Crystal & Space group & experiment & Functional & Remark & Result \\
\hline
monoclinic WO3 & P21/c & electron mass 0.9 m_e (298 K, approximate value) & PBEsol & doubtful & mean electron mass 0.44 electron masses \\
Sm$_2$Co$_5$B$_2$C$_2$ & No. 55 & - & PBE & - & volume 11.2 Å³ per atom \\